Calculated properties

[OFR2] delta-MoN (P63mc): density of states within about 0.4 eV of the Fermi level = 0.396 states/eV per atom
[r2SCAN+SOC] Hf3MoC2Si2 (P3m1): density of states within about 0.4 eV of the Fermi level = 0.287 states/eV per atom
[HSE] La2 P4 Pt1 Rh3 (C222): density of states within about 0.4 eV of the Fermi level = 0.377 states/eV per atom
[vdW-DF-cx] ordered PtS0.25Se1.75 (P3m1), iodine atom occupying a selenium lattice site (I_Se) (site 1 of 7), 1 of 21 replaced: density of states within about 0.4 eV of the Fermi level = 0.286 states/eV per atom
[HSE] Ba2 In1 O1 Sr1 (P4/mmm): density of states within about 0.4 eV of the Fermi level = 0.506 states/eV per atom
[r²SCAN] Pd1 Y3 Zn2 (P4/mmm): density of states within about 0.4 eV of the Fermi level = 0.636 states/eV per atom
[HISS] Mg8 Sr1 Zn4 (C2/m), neutral vacancy on the magnesium sublattice (V_Mg) (12-fold site), 26-site supercell: density of states within about 0.4 eV of the Fermi level = 0.335 states/eV per atom
[WC] Fe2 Zn20 Zr1 (Fd-3m): density of states within about 0.4 eV of the Fermi level = 0.305 states/eV per atom
[LAK] Au2 Nb3 (I4/mmm): density of states within about 0.4 eV of the Fermi level = 0.645 states/eV per atom
[r²SCAN] Al3 Co1 (P42/mnm), neutral vacancy on the cobalt sublattice (V_Co), 32-site supercell: density of states within about 0.4 eV of the Fermi level = 0.281 states/eV per atom
[GGA-PBEsol] ordered Si1.5Ge0.5C (C222), neutral vacancy on the carbon sublattice (V_C) (site 2 of 3), 24-site supercell: density of states within about 0.4 eV of the Fermi level = 0.114 states/eV per atom
[AM05] Nb1 Ru6 Ta5 (C2/m), neutral vacancy on the tantalum sublattice (V_Ta) (site 1 of 3), 24-site supercell: density of states within about 0.4 eV of the Fermi level = 0.741 states/eV per atom